{"compound": "NbZrCo₂F₁₂", "space_group": "No. 148", "method": "r2SCAN+U+rVV10", "formation energy [eV per atom]": -3.1}
{"compound": "IrAsO₅", "space_group": "No. 2", "method": "r2SCAN+rVV10", "formation energy [eV per atom]": -0.9}
{"compound": "CuSc2Te2F4", "space_group": "C2/m", "method": "r2SCAN+rVV10", "formation energy [eV per atom]": -2.8}
{"compound": "Ti₇Ge", "space_group": "No. 59", "method": "r2SCAN", "formation energy [eV per atom]": -0.2}
{"compound": "rock-salt BaO", "space_group": "Fm-3m", "method": "r2SCAN", "formation energy [eV per atom]": -2.8, "measured": "formation enthalpy -553.5 kJ/mol, or -2.868 eV/atom"}
{"compound": "InPd₈Ni₆", "space_group": "No. 147", "method": "r2SCAN", "formation energy [eV per atom]": -0.1}
{"compound": "ZnNi₂As₂", "space_group": "No. 2", "method": "r2SCAN+rVV10", "formation energy [eV per atom]": -0.3}
{"compound": "NbHfSi₂", "space_group": "No. 127", "method": "r2SCAN", "formation energy [eV per atom]": -0.7}
{"compound": "Bi₂SiTe₅", "space_group": "No. 10", "method": "r2SCAN+rVV10", "formation energy [eV per atom]": -0.2}
{"compound": "Al₃FeC₃", "space_group": "No. 160", "method": "r2SCAN", "formation energy [eV per atom]": 0.1}
{"compound": "Zn₂CaO₃", "space_group": "No. 166", "method": "r2SCAN", "formation energy [eV per atom]": -2.0}
{"compound": "SnWSe5", "space_group": "Pca21", "method": "r2SCAN+rVV10", "formation energy [eV per atom]": -0.4}